Calculated properties

SrI2 (P-62m)
functional: TPSS
computed direct band gap: 3.360 eV